DFT results

cadmium iodide, 2D form by DFT-PBEsol → ⟨d_NN⟩ 2.975 angstrom, vertical height h between the lowest and highest atoms 3.416 angstrom, lattice parameter a 4.220 angstrom, average Cd-site bond length (6 nearest neighbors) 2.975 angstrom
Ga4P2AsSb in I-4, no. 82, -0.8% equibiaxial strain in (110) by DFT-PBE → calculated lowest direct bandgap 0.823 eV
AgAuCd2Bi2 in R3m, no. 160, +1% equibiaxial strain in (0001) by DFT-PBE → lattice parameter a 4.879 angstrom, c 23.27 angstrom, D_calc 9.838 g cm⁻³, ⟨d_NN⟩ 2.943 angstrom, shortest Au–neighbor distance in the first coordination shell 2.937 angstrom, maximum distance from Au to its first-shell neighbors 2.971 angstrom
TaNbAl6 in Cmmm, no. 65, -0.75% equibiaxial strain in (010) by DFT-PBEsol (remark: without LO-TO splitting) → highest phonon wavenumber at q = 0 (without LO–TO splitting) 408 1/cm